{"formula": "Zr2Hf4Se11S", "case": "2D sheet", "xc": "PBEsol", "alloy formation energy referenced to the corresponding Hf2ZrS6 and Hf2ZrSe6 sheets [meV per atom]": -0.829}
{"formula": "ZrHf2SeS5", "case": "2D sheet", "xc": "PET-MAD-S 1.6 (machine-learned potential)", "alloy formation energy referenced to the corresponding Hf2ZrS6 and Hf2ZrSe6 sheets [meV per atom]": 0.463}